crystal	space group	functional	remark	result
CsVMo2O8	P-3m1	r2SCAN+U	-	calculated density 3.68 g/cm³
Ce2SnO2	I4/mmm	r²SCAN	-	calculated density 6.66 g/cm³
MgZr6O12	R-3	r²SCAN	-	calculated density 5.68 g/cm³
Cu4CoBr6F	Cm	r2SCAN+U	-	calculated density 4.65 g/cm³
LuAgS2	I41/amd	r²SCAN	-	calculated density 6.84 g/cm³
Cu3CrF8	C2	r2SCAN+U	elastically unstable	calculated density 4.23 g/cm³
LiY2Si2	P4/mbm	r²SCAN	-	calculated density 3.71 g/cm³
SrCuTeO5	C2/c	r²SCAN	-	calculated density 5.70 g/cm³
SnNS	P21/c	r2SCAN+rVV10	-	calculated density 3.65 g/cm³
SnB2S4	Cccm	r²SCAN	-	calculated density 3.40 g/cm³
C11H16Ag4I4N4	P2/c	r2SCAN+rVV10	-	calculated density 3.61 g/cm³
Ba4Zn3Ge5	P-6m2	r²SCAN	-	calculated density 5.51 g/cm³
C4H9Cl3Sn	P21/m	r2SCAN+rVV10	elastically unstable	calculated density 2.16 g/cm³
AgZn2Ga	R3m	r²SCAN	elastically unstable	calculated density 8.09 g/cm³
La2NiRhSn4	Amm2	r²SCAN	metallic, and in good metals electrons carry most of the heat	calculated density 7.83 g/cm³; modulus of hydrostatic compression 83.8 GPa; Θ_D 238 K; theoretical minimum κ_L 0.54 W/(m K)
La6RuBi2	P-62m	r2SCAN+rVV10	-	calculated density 7.84 g/cm³